First-principles data

Calculations on bis(acetylacetonato)dicarbonylruthenium adsorbed on a full inhibitor layer of bis(dimethylamino)dimethylsilane (bound by SiMe2(NMe2)2 + H* → SiC4H12N* + C2H7N; 2.1 per nm²), less one molecule per cell, on amorphous SiO₂ with 4.1×10¹⁴ OH/cm² (1.45 nm² of surface per supercell) with transition-state theory on HSE06-D3(BJ)//r²SCAN+rVV10 (remark: not checked against measurements; one patch of a glass that a learned potential made; the reference layer relaxed to a lower form; the slab has a lower form; with estimated vibrations) yield a Arrhenius activation energy of molecular desorption (250 °C) of 1.07 eV, a log10 of the rate constant of molecular desorption in s⁻¹ (150 °C) of 5.9, a log10 of the rate constant of molecular desorption in s⁻¹ (250 °C) of 8.4 and a log10 of the rate constant of molecular desorption in s⁻¹ (350 °C) of 10.0.
Calculations on HfCl4 adsorbed on a full inhibitor layer of (dimethylamino)dimethyl(octyl)silane (bound by SiMe2(nOct)(NMe2) → SiC11H26N* + CH3*; 1.3 per nm²), less one molecule per cell, on W (110), bare (1.48 nm² of surface per supercell) with transition-state theory on optB88-vdW//r²SCAN+rVV10 (remark: not checked against measurements; with estimated vibrations) yield a Arrhenius activation energy of molecular desorption (250 °C) of 2.20 eV, a log10 of the rate constant of molecular desorption in s⁻¹ (150 °C) of -7.9, a log10 of the rate constant of molecular desorption in s⁻¹ (250 °C) of -2.8 and a log10 of the rate constant of molecular desorption in s⁻¹ (350 °C) of 0.5.
Calculations on H2O adsorbed on a full inhibitor layer of bis(dimethylamino)dimethylsilane (bound by SiMe2(NMe2)2 + H* → SiC4H12N* + C2H7N; 1.7 per nm²) on amorphous HfO₂ with 6.7×10¹⁴ OH/cm² (1.19 nm² of surface per supercell) with transition-state theory on optB88-vdW//r²SCAN+rVV10 (remark: r2SCAN+rVV10 missed its lab check on layers' densities and losses; one patch of a glass that a learned potential made) yield a Arrhenius activation energy of molecular desorption (250 °C) of 0.53 eV, a log10 of the rate constant of molecular desorption in s⁻¹ (150 °C) of 9.3, a log10 of the rate constant of molecular desorption in s⁻¹ (250 °C) of 10.5, a log10 of the rate constant of molecular desorption in s⁻¹ (350 °C) of 11.4 and a log10 of the rate constant of molecular desorption in s⁻¹ (450 °C) of 11.9.
With transition-state theory on HSE06-D3(BJ)//r²SCAN+rVV10, we obtain for (cyclopentadienyl)tris(dimethylamido)hafnium adsorbed on a full inhibitor layer of butanal (bound by butanal → C4H8O*; 0.9 per nm²) on amorphous Si3N4 with 4.3 NH2 and 4.3 NH per nm² (1.16 nm² cell) (remark: not checked against measurements; one patch of a glass that a learned potential made; the slab has a lower form; with estimated vibrations) a Arrhenius activation energy of molecular desorption (250 °C) of 1.17 eV, a log10 of the rate constant of molecular desorption in s⁻¹ (150 °C) of 5.2, a log10 of the rate constant of molecular desorption in s⁻¹ (250 °C) of 7.9 and a log10 of the rate constant of molecular desorption in s⁻¹ (350 °C) of 9.7.
Calculations on bis(ethylcyclopentadienyl)ruthenium adsorbed on a full inhibitor layer of butylphosphonic acid (bound by BuPO3H2 + OH* → PC4H10O3* + H2O; 5.4 per nm²) on amorphous Al₂O₃ with 7.2×10¹⁴ OH/cm² (1.11 nm² of surface per supercell) with transition-state theory on optB88-vdW//r²SCAN+rVV10 (remark: not checked against measurements; one patch of a glass that a learned potential made; the reference layer relaxed to a lower form; the slab has a lower form; with estimated vibrations) yield a Arrhenius activation energy of molecular desorption (250 °C) of 0.88 eV, a log10 of the rate constant of molecular desorption in s⁻¹ (150 °C) of 7.8, a log10 of the rate constant of molecular desorption in s⁻¹ (250 °C) of 9.8 and a log10 of the rate constant of molecular desorption in s⁻¹ (350 °C) of 11.1.
With transition-state theory on r²SCAN+rVV10, we obtain for tricarbonyl(cycloheptatriene)molybdenum adsorbed on a full inhibitor layer of trimethoxy(propyl)silane (bound by Si(nPr)(OMe)3 → SiC5H13O2* + CH2O* + ½ H2; 2.0 per nm²) on Mo (110), bare (1.54 nm² of surface per supercell) (remark: not checked against measurements; it binds more strongly between the inhibitors; with estimated vibrations) a Arrhenius activation energy of molecular desorption (250 °C) of 0.66 eV, a log10 of the prefactor of molecular desorption in s⁻¹ (250 °C) of 17.9, a log10 of the rate constant of molecular desorption in s⁻¹ (150 °C) of 10.0, a log10 of the rate constant of molecular desorption in s⁻¹ (250 °C) of 11.5 and a log10 of the rate constant of molecular desorption in s⁻¹ (350 °C) of 12.6.
With transition-state theory on rev-vdW-DF2//r²SCAN+rVV10, we obtain for bis(ethylcyclopentadienyl)ruthenium adsorbed on a full inhibitor layer of acetylacetone (enol) (bound by Hacac → C5H7O2* + ½ H2; 2.5 per nm²), less one molecule per cell, on Ru (0001), bare (1.57 nm² of surface per supercell) (remark: not checked against measurements; with estimated vibrations) a Arrhenius activation energy of molecular desorption (250 °C) of 0.81 eV, a log10 of the rate constant of molecular desorption in s⁻¹ (150 °C) of 8.6, a log10 of the rate constant of molecular desorption in s⁻¹ (250 °C) of 10.4 and a log10 of the rate constant of molecular desorption in s⁻¹ (350 °C) of 11.7.
Calculations on tricarbonyl(trimethylenemethane)ruthenium adsorbed on a full inhibitor layer of acetic acid (bound by AcOH + OH* → C2H3O2* + H2O; 4.1 per nm²) on amorphous MoO3 with 4.1 OH per nm² (a model of molybdenum's native oxide) (1.46 nm² cell) with transition-state theory on r²SCAN+rVV10 (remark: not checked against measurements; a structure isn't fully relaxed; one patch of a glass that a learned potential made; the reference layer relaxed to a lower form; with estimated vibrations) yield a Arrhenius activation energy of molecular desorption (250 °C) of 0.50 eV, a log10 of the prefactor of molecular desorption in s⁻¹ (250 °C) of 17.6, a log10 of the rate constant of molecular desorption in s⁻¹ (150 °C) of 11.6 and a log10 of the rate constant of molecular desorption in s⁻¹ (250 °C) of 12.8.
Calculations on methoxo(methyl)bis(methylcyclopentadienyl)hafnium adsorbed on bare TiN(100) (1.16 nm² cell) with transition-state theory on optB88-vdW//r²SCAN+rVV10 (remark: not checked against measurements) yield a Arrhenius activation energy of molecular desorption (250 °C) of 1.25 eV, a log10 of the rate constant of molecular desorption in s⁻¹ (150 °C) of 5.5, a log10 of the rate constant of molecular desorption in s⁻¹ (250 °C) of 8.4, a log10 of the rate constant of molecular desorption in s⁻¹ (350 °C) of 10.3 and a log10 of the rate constant of molecular desorption in s⁻¹ (450 °C) of 11.7.